Calculated properties

| Formula | Case | Theory | Remark | per-cell infrared absorption intensity for light polarized normal to the surface [km/mol] |
|---|---|---|---|---|
| SiO2(101) (α-cristobalite, 4.9 NH2/nm²) | band of the rock of NH2 bonded to Si (4 modes per cell) at the reacting site after the step N-H* + HfCl4 → N-HfCl3* + HCl, lateral cell size 1.6 nm² | GGA-PBEsol | not checked against measurements; one of several forms of this termination; the product may have lower forms; less sure, as it couples to atoms that were held | 21 |
| H-terminated Si(100)-(2×1) (one H per dimer atom) | band of the Si-B stretch of B bonded to two Cl and Si (mixed with the symmetric B-Cl stretch of Cl bonded to B; one mode per cell) at the reacting site after the step Si-H* + BCl3 → Si-BCl2* + HCl, lateral cell size 1.2 nm² | GGA-PBEsol | not checked against measurements; the product may have lower forms | 54 |
| bare α-Al2O3(0001) | band of the skeletal bend at Al bonded to six O (mixed with the Hf-O stretch of O bonded to three Al and Hf; antisymmetric Al-O stretch of O bonded to three Al and Hf; one mode per cell) at the reacting site after the step HfCl4 → HfCl3* + Cl*, 1.4 nm² cell | rev-vdW-DF2 | not checked against measurements; the product may have lower forms | 66 |
| amorphous Si2N2O surface terminated with 1.7 NH2, 3.4 OH and 3.4 NH groups per nm² | band of the N-H stretch of NH bonded to two Si (2 modes per cell), lateral cell size 1.2 nm² | GGA-PBEsol | not checked against measurements; one small patch, and a learned potential made the glass | 41 |